Calculated properties

We ran r2SCAN on Cl substituting for Al at the coincidence interface of RuAl(110) with N-terminated TiN(111) (one solute atom per 1.64 nm², matched at 13:21 surface cells, rotated by 11.3°, TiN strained by 1.7% and -1.2%) (remark: not checked against measurements; an idealized interface, with no sites tried inside the TiN; the host has moments that may be an artifact; may not be fully relaxed) and found that its E<sub>seg</sub>^surf for solute left on TiN after separation (reference: substitutional site in bulk RuAl, negative if bound) is -3.13 eV.